First-principles data

r²SCAN with HSE06 band edges gives a substitutional boron impurity at the silicon site (B<sub>Si</sub>) in spinel Si<sub>3</sub>N<sub>4</sub> (site 8a at 0.12 0.12 0.12) a no. of unpaired e⁻ (charge +1) of 0.00, a no. of unpaired e⁻ (charge 0) of 1 and a no. of unpaired e⁻ (charge -1) of 0.00.
r²SCAN+rVV10 gives the (10-1) surface of ZrSe3 (space group P21/m) (ending in half a plane of Se over Zr, half a plane of Se and Se) a directionally averaged tensile surface stress of 0.2 N/m.
DFT-r2SCAN gives a (100)-oriented surface of Pb<sub>2</sub>Zr<sub>6</sub>O (space group P4/mnc) (outermost layer Zr, subsurface half a layer of Zr and Zr<sub>2</sub>Pb<sub>2</sub>O) an outward displacement of the outermost Zr atoms relative to the slab centre of -0.26 Å.
r²SCAN with HSE06 band edges gives C on O's site in SrSiO3 (space group P-1) (site 2i at 0.44 0.69 0.86) a no. of unpaired e⁻ (charge +4) of 0.00, a no. of unpaired e⁻ (charge +3) of 1, a no. of unpaired e⁻ (charge +2) of 0.00, a no. of unpaired e⁻ (charge +1) of 1, a no. of unpaired e⁻ (charge 0) of 0.00 and a no. of unpaired e⁻ (charge -1) of 1.
DFT-r2SCAN predicts that a (110)-oriented surface of weberite-type TaLa<sub>3</sub>O<sub>7</sub> (outermost layer half a layer of O, subsurface 2 O and La and, on the other side, outermost layer half a layer of O, subsurface 2 O and O) has a γ<sub>avg</sub> of 0.93 J/m², an energy of occupied surface states above the valence band maximum of 0.45 eV and a mean tensile surface stress τ (in-plane average) of 1.5 N/m.
DFT-HSE06 gives a substitutional lanthanum impurity at the zirconium site (La<sub>Zr</sub>) in m-ZrO<sub>2</sub> a transition level ε(-/0) measured from the VBM of 0.73 eV and a transition level ε(-/0) measured down from the CBM of 4.47 eV.
r²SCAN+rVV10 with HSE06 band edges gives Se vacancy in CsCdAsSe3 (space group P21/c) (site 4e at 0.21 0.11 0.47, in the growth that favours it most) (remark: further charges may be stable) a formation energy with the Fermi level at midgap of 1.36 eV.
DFT-HSE06 gives interstitial V in tetragonal LaVO4 (space group I41/amd) a transition level ε(3+/4+) measured from the VBM of 1.62 eV, a transition level ε(3+/4+) measured down from the CBM of 2.97 eV, a transition level ε(2+/3+) measured from the VBM of 1.79 eV and a transition level ε(2+/3+) measured down from the CBM of 2.80 eV.
DFT-HSE06 predicts that a (001)-oriented surface of Cs<sub>2</sub>TeO<sub>4</sub> (space group Pnma) (outermost layer Cs, subsurface 2 O, from the bulk band edges) has an electron affinity (EA) of 1.75 eV.
DD-RSH-CAM predicts that a nitrogen antisite on the zinc site (N<sub>Zn</sub>) in orthorhombic ZnGeN<sub>2</sub> (space group Pna2<sub>1</sub>) has a transition level ε(2+/3+) measured from the VBM of 0.60 eV, a transition level ε(2+/3+) measured down from the CBM of 3.16 eV, a transition level ε(+/2+) measured from the VBM of 1.16 eV and a transition level ε(+/2+) measured down from the CBM of 2.60 eV.
r²SCAN+rVV10 gives the (001) surface of Bi2OSe2 (space group P4/nmm) (ending in Se over Bi) an energy of occupied surface states above the valence band maximum of 0.19 eV and a directionally averaged tensile surface stress of 0.9 N/m.
DFT-HSE06 gives a (10-11)-oriented surface of TbRbS<sub>2</sub> (space group R-3m) (outermost layer half a layer of Rb, subsurface S, from the bulk band edges) (remark: 4f levels left out) an electron affinity (EA) of 1.71 eV.
PBE0 gives a defect pair of a substitutional zirconium impurity at the hafnium site and hydrogen at an interstitial site (Zr<sub>Hf</sub>–H<sub>i</sub>) in polar orthorhombic HfO<sub>2</sub> (space group Pca2<sub>1</sub>) a complex binding energy (Zr<sub>Hf</sub><sup>0</sup> + H<sub>i</sub><sup>+</sup> → (Zr<sub>Hf</sub>-H<sub>i</sub>)<sup>+</sup>, positive = bound) of 0.01 eV and a complex binding energy (Zr<sub>Hf</sub><sup>0</sup> + H<sub>i</sub><sup>-</sup> → (Zr<sub>Hf</sub>-H<sub>i</sub>)<sup>-</sup>, positive = bound) of 0.06 eV.
r²SCAN+U+rVV10 predicts that LiMnI4 (space group P2/m) has a monolayer thickness between outermost atomic centers of 3.38 Å, a bulk layer spacing d of 6.61 Å and a nearest atom-pair distance across the interlayer gap of 4.05 Å.
DFT-r2SCAN predicts that interstitial zinc diffusion in α-quartz GeO<sub>2</sub> (q = +2) (remark: this method missed its lab check) has an E<sub>mig</sub> for diffusion along [0 0 1] of 0.20 eV.
DFT-r2SCAN predicts that the (10-1) surface of BaMo3O10 (space group P21/c) (ending in 2 O over O, Mo, MoO, O, half a plane of O, Ba, O, Mo, 2 O, O, 2 O, O and Mo, pattern: 2 of 2 that end so) has a theoretical energy gap at the surface of 2.34 eV.